With r2SCAN, we obtain for MnCo3B2 (space group Fmm2) an average volume per atom of 8.9 Å^3/atom.
Calculations on an Ir dopant on a Pt site (IrPt) (site 2 of 4) in intermetallic Sc₂NbPt₉ (space group P4/mmm) (1/18 substitution) with PBEsol yield an energy of substitution of 0.77 eV.